Computed values

junction between AlN and AlGaN (31.25% Al) on a (0001) Al0.6875Ga0.3125N substrate; HSE06+SOC; CBO (Al0.3125Ga0.6875N relative to AlN): -1.03 eV; calculated energy gap of AlN: 5.46 eV; calculated energy gap of Al0.3125Ga0.6875N: 3.93 eV